{"compound": "TeSeF", "space_group": "P-1", "method": "SevenNet-0+D3(BJ) (machine-learned potential)", "remark": "doubtful: it relaxed to a cell whose proportions differ from the given one's by over 8%; without LO-TO splitting", "highest optical phonon frequency at Γ [cm^-1]": 289}
{"compound": "wolframite NiWO4", "system": "Hf_W center, 1 out of 4", "method": "DFT-PBEsol", "remark": "not the ground state", "total spin magnetic moment of the cell [μ_B]": 6, "maximum site-projected spin moment [μ_B]": 1.357}